ordered Ge$_{0.5}$Si$_{2.5}$N$_4$ in I$\bar{4}$, tetragonal, neutral interstitial O, 28-atom supercell, elemental reference states
functional: LAK
remark: doubtful: it includes the strain energy of another functional's geometry
formation energy E$_f$: 1.6 eV

sinoite (Si$_2$N$_2$O), neutral interstitial Cu, 30-atom supercell, elemental reference states
functional: SevenNet-l3i5 (machine-learned potential)
formation energy E$_f$: 2.8 eV

HfWS$_2$Te$_2$ in P$\bar{6}$m2, hexagonal, neutral S vacancy, 24-atom supercell, elemental reference states
functional: rev-vdW-DF2
formation energy E$_f$: 2.5 eV

rhombohedral LaOF in R-3m, neutral Cu interstitial, 24-atom cell, from the pure elements
functional: SevenNet-l3i5 (machine-learned potential)
formation energy E$_f$: 4.1 eV

Pd in Fm-3m, neutral C interstitial, 27-atom cell, from the pure elements
functional: DFT-PBE
remark: doubtful: it includes the strain energy of another functional's geometry
formation energy E$_f$: 1.2 eV

Nb2CN in R-3m, neutral C interstitial, 28-atom cell, from the pure elements
functional: DFT-PBEsol
formation energy E$_f$: 4.5 eV

Al$_2$YLaO$_6$ in R32, rhombohedral, neutral Y vacancy, 40-atom supercell, elemental reference states
functional: DFT-PBE
formation energy E$_f$: 11.6 eV

ordered MoS$_{0.5}$Se$_{1.5}$ in P3m1, trigonal, neutral Se vacancy (site 3 of 3), 24-atom supercell, elemental reference states
functional: vdW-DF2
remark: doubtful: it includes the strain energy of another functional's geometry
formation energy E$_f$: 1.6 eV

β-Li$_3$AsO$_4$, neutral O vacancy (site 1 of 3), 32-atom supercell, elemental reference states
functional: MACE-MPA-0+D3(BJ) (machine-learned potential)
formation energy E$_f$: 3.6 eV

ordered In$_{0.5}$Ga$_{1.5}$O$_3$ in R3, rhombohedral, neutral In self-interstitial, 40-atom supercell, elemental reference states
functional: DFT-PBEsol
formation energy E$_f$: 6.5 eV

ordered Si$_{0.125}$Ge$_{0.875}$ in Pmm2, orthorhombic, neutral Ge self-interstitial, silicon-rich, 32 atoms/cell
functional: vdW-DF
remark: doubtful: it includes the strain energy of another functional's geometry
formation energy E$_f$: 4.5 eV

hexagonal Ta$_5$Si$_3$, neutral Ta vacancy (8-fold site), tantalum-rich, 32 atoms/cell
functional: DFT-r2SCAN
formation energy E$_f$: 1.9 eV

ordered WSe$_{1.75}$Te$_{0.25}$ in P3m1, trigonal, neutral W vacancy (site 3 of 4), 36-atom supercell, elemental reference states
functional: DFT-PBEsol
remark: doubtful: it includes the strain energy of another functional's geometry
formation energy E$_f$: 4.9 eV

HfTiO4 in C2/m, neutral Hf vacancy, 36-atom cell, from the pure elements
functional: PET-OMat-S (machine-learned potential)
formation energy E$_f$: 16.5 eV

WIrO$_5$ in Amm2, orthorhombic, neutral O vacancy (next to 2 Ir and 1 W), 28-atom supercell, elemental reference states
functional: DFT-PBE
remark: doubtful: it includes the strain energy of another functional's geometry
formation energy E$_f$: 2.2 eV

PbCdTi$_2$ in I4/mmm, tetragonal, neutral Ti antisite on the Cd site, 32-atom supercell, elemental reference states
functional: SevenNet-l3i5 (machine-learned potential)
formation energy E$_f$: 0.1 eV

PbTaS$_2$ in P6$_3$/mmc, hexagonal, neutral Pb antisite on the S site, 32-atom supercell, elemental reference states
functional: DFT-PBEsol
remark: doubtful
formation energy E$_f$: 3.8 eV

Ga$_2$Cu$_2$SSe$_3$ in C2, monoclinic, neutral Ga vacancy, 32-atom supercell, elemental reference states
functional: PET-OMAD-S (machine-learned potential)
formation energy E$_f$: 2.5 eV

VF$_2$ in P4$_2$/mnm, tetragonal, neutral F self-interstitial, 24-atom supercell at +0.5% equibiaxial strain parallel to (001), F-rich growth conditions
functional: DFT-PBEsol
formation energy E$_f$: -3.1 eV

W$_7$TaN$_8$ in Pm, monoclinic, neutral W vacancy (site 1 of 7), 32-atom supercell, elemental reference states
functional: DFT-PBEsol
formation energy E$_f$: -2.0 eV

HfSn3S8 in Cm, neutral S vacancy (site 1 of 8), 24-atom cell, from the pure elements
functional: r2SCAN+D3(BJ)
formation energy E$_f$: 2.1 eV

HfTaC2 in P4/mmm, neutral C vacancy (next to 4 Hf and 2 Ta), 32-atom cell, from the pure elements
functional: PET-MAD-S 1.6 (machine-learned potential)
formation energy E$_f$: 1.3 eV

TiPbBa$_2$O$_6$ in Fm$\bar{3}$m, cubic, neutral O vacancy, 30-atom supercell, elemental reference states
functional: DFT-PBE
formation energy E$_f$: 2.1 eV

W$_2$Nb$_2$S$_7$Se in P3m1, trigonal, neutral Nb self-interstitial, 36-atom supercell, elemental reference states
functional: PET-MAD-S 1.6 (machine-learned potential)
remark: doubtful: it includes the strain energy of another functional's geometry
formation energy E$_f$: 1.0 eV